Computed values

Mg2Mn2N (space group Cmmm), Cu_Mn defect (12-fold site), substitution level 1/12 by DFT (PBEsol) (remark: doubtful: it includes the strain energy of another functional's geometry) → substitution energy E_sub -1.34 eV
MoN (space group Amm2), Nb substituting for Mo, under -3% of biaxial strain in the (10-10) plane, 1 in 16 by PET-OMat-S (machine-learned potential) → substitution energy E_sub -1.28 eV
InCu3O2 (space group R-3m), N_O defect, substitution level 1/8 by DFT (PBE) (remark: doubtful: it includes the strain energy of another functional's geometry) → substitution energy E_sub 2.29 eV
W2S3Se (space group P3m1), I substituting for S (site 3 of 3), 1 in 12 by PET-OMat-S (machine-learned potential) (remark: doubtful: it includes the strain energy of another functional's geometry) → substitution energy E_sub 1.92 eV
HfTaNb4N6 (space group Pm), O substituting for N (next to 1 Hf, 3 Nb and 2 Ta), 1 in 12 by r2SCAN meta-GGA → substitution energy E_sub -1.04 eV
ReMoS2Te2 (space group P3m1), Sb_Te defect (next to 3 Re), substitution level 1/8 by PBE+D3(BJ) → substitution energy E_sub -0.31 eV
Sn2Si4CGe5 (space group P1), In_Sn defect (site 1 of 2), substitution level 1/4 by SevenNet-0 (machine-learned potential) (remark: doubtful: it relaxed to a cell whose proportions differ from the given one's by over 8%) → substitution energy E_sub -0.09 eV
SnGe7 (space group R3m), Bi_Sn defect, substitution level 1/4 by DFT (PBEsol) → substitution energy E_sub 0.85 eV